trigonal RbLiPdCl₆ (P312); r2SCAN+rVV10; formation enthalpy -1.3 eV/atom
FePtO4 (Cmmm); r2SCAN+U; CIELAB lightness L* 55; a* (CIELAB colour) 1; colour coordinate b* -8; chroma (C*ab) 8
HfZrRh (P4/mmm); DFT (r2SCAN); NN Hf–Rh separation 2.83 Å; NN Zr–Rh separation 2.85 Å
monoclinic CrHBr₄ (C2/c); r2SCAN+U+rVV10; effective mass of electrons in the layer plane 2.3 m₀; m*_DOS (electrons) 4.0 m₀; CB effective density of states at 300 K 2e+20 cm⁻³; energy offset of the next same-spin conduction band 0.00 eV; energy separation to the opposite-spin conduction band minimum 1.30 eV; hole effective mass mh* 4.4 m₀
orthorhombic HgBeS₂ (Pna2₁); DFT (r2SCAN); m*_DOS (electrons) 0.26 m₀; CB effective density of states at 300 K 3.4e+18 cm⁻³; energy distance from the lowest conduction band to the next 0.54 eV; hole effective mass mh* 1.0 m₀; hole DOS effective mass 1.3 m₀; hole effective density of states (Nv) at 300 K 3.9e+19 cm⁻³
orthorhombic MnPd₂Zn (Pmmm); DFT (r2SCAN); shear elastic modulus 62.2 GPa; Young's modulus 164 GPa; Poisson ratio (ν) 0.32; volumetric mass density 9.63 g cm⁻³; modulus of hydrostatic compression 150 GPa; A^U 0.93
monoclinic SrAl₂Br₈ (P2/c); r2SCAN+rVV10 shifted to the HSE06 gap; long-wavelength index of refraction 1.78; ion-clamped dielectric constant 3.17; index of refraction at 589 nm 1.81; optical birefringence (λ → ∞) 0.023; birefringence (λ = 589 nm) 0.026; Abbe coefficient 36
monoclinic RbCdScS₃ (P2₁/m); r2SCAN+rVV10; NN Cd–S separation 2.45 Å; NN Sc–S separation 2.48 Å; NN Rb–S separation 3.28 Å
Hf2Zr2N3 (C2/m); DFT (r2SCAN); Hf-site Vzz -10.4 ×10²¹ V/m²; Hf quadrupolar asymmetry parameter ηQ 0.04; absolute value of eQV_zz/h at the hafnium nucleus 849 MHz; max. NQR freq. (Hf) 182 MHz; Zr-site Vzz 0.45 ×10²¹ V/m²; Zr quadrupolar asymmetry parameter ηQ 0.49
orthorhombic sodium yttrium orthosilicate (Pnma); r2SCAN shifted to the HSE06 gap; n (E ∥ a, λ = 589 nm) 1.70; index of refraction along b at a wavelength of 589 nm 1.68; index of refraction for c-polarized light (589 nm) 1.67; vs measured: NaYSiO4 (hexagonal): refractive index = 1.832 (at 589 nm, in the basal plane), refractive index = 1.804 (at 589 nm, along c)
Na3Pu2Cl8 (C2/m); r2SCAN+rVV10; abs(m_spin) on Pu (SOC) 4.92 μ_B; net μ_spin (SOC) 10.73 μB per formula unit
YHfCu2Ga2 (P-6m2); DFT (r2SCAN); Y 4d orbital occupancy per atom 2.0; occupied Y 4d band center relative to the Fermi level -2.09 eV; Hf 5d orbital occupancy per atom 3.2; occupied Hf 5d band center relative to the Fermi level -2.44 eV; Cu 3d orbital occupancy per atom 9.6; occupied Cu 3d band center relative to the Fermi level -3.47 eV
rhombohedral Na₃MgIn₃Cl₈ (R3̄m); r2SCAN+rVV10 shifted to the HSE06 gap; energy at which direct absorption first reaches 1 per micrometre 3.58 eV; calculated E_onset − Eg 0.52 eV; energy at which direct absorption first reaches 10 per micrometre 3.67 eV; direct-transition absorption coefficient α(589 nm) 0.00 per μm; ideal solar conversion efficiency of a 0.5 micron thick PV cell without phonon-assisted absorption 0.8 %
orthorhombic Pd₂RhTe₂ (Ibam); DFT (r2SCAN); Te 5p orbital occupancy per atom 4.0; occupied Te 5p band center relative to the Fermi level -4.55 eV
Hf2GeSb3 (P-4m2); DFT (r2SCAN); bare conduction-electron plasma energy Ep 3.62 eV; lowest of the three principal unscreened plasma energies 2.11 eV; energy of the lowest plasmon mode 17.13 eV; solar energy absorption of an opaque layer 47 %; visible light transmission (VLT) through a 10 nm film 18 %; hyperbolic window width 0.00 eV
triclinic Mg₂Cr₂O₇ (P1̄); r2SCAN+U; m*_DOS (electrons) 2.5 m₀; CB effective density of states at 300 K 9.8e+19 cm⁻³; energy offset of the next same-spin conduction band 0.11 eV; energy separation to the opposite-spin conduction band minimum 0.16 eV; hole effective mass mh* 11 m₀; hole DOS effective mass 7.8 m₀
hexagonal La₁₀Sn₃P₃ (P6̄2m); DFT (r2SCAN); closest La–La contact distance 2.99 Å; NN La–P separation 3.03 Å; NN La–Sn separation 3.16 Å
NiBSe3 (C2/m); r2SCAN+rVV10; K/G 1.96; longitudinal sound velocity 3.81 km s⁻¹; transverse acoustic velocity 2.10 km s⁻¹; average sound velocity 2.34 km s⁻¹; Debye temperature TD 266 K; minimal lattice thermal conductivity (k_min) 0.65 W/m·K
triclinic C₃₂H₃₀Si₂ (P1̄); r2SCAN+rVV10; m*_DOS (electrons) 3.2 m₀; CB effective density of states at 300 K 1.4e+20 cm⁻³; energy distance from the lowest conduction band to the next 1.74 eV; hole effective mass mh* 11 m₀; hole DOS effective mass 7.3 m₀; hole effective density of states (Nv) at 300 K 4.9e+20 cm⁻³
orthorhombic Cs₂CoO₃ (Cmce); r2SCAN+U; hole effective mass along a 15 m₀
monoclinic Sr₂NiRhO₆ (P2₁/c); r2SCAN+U shifted to the HSE06 gap; refractive index at 589 nm in a direction 49° from the a axis 2.84; index of refraction along b at a wavelength of 589 nm 3.38; refractive index n for 589 nm light polarised at 14° to the c axis 3.49
Na2SmSbS4 (P2/m); DFT (r2SCAN); CBM effective mass 0.40 m₀
rhombohedral Ca₂Pd₂Au₁₅ (R3̄m); DFT (r2SCAN); plasma frequency 5.37 eV; rms band velocity at the Fermi level 8.79 ×10⁵ m/s; ρ0 × λ 15.7 ×10⁻¹⁶ Ω m²; smallest intraband plasma frequency 4.97 eV; maximum Drude plasma frequency 6.11 eV; ρ0λ along the best axis 12.3 ×10⁻¹⁶ Ω m²
monoclinic C₁₀H₁₀FN₂O₂V (C2/c); r2SCAN+rVV10 shifted to the HSE06 gap; long-wavelength index of refraction 1.79; ion-clamped dielectric constant 3.21; index of refraction at 589 nm 1.83; optical birefringence (λ → ∞) 0.132; birefringence (λ = 589 nm) 0.145; Abbe coefficient 28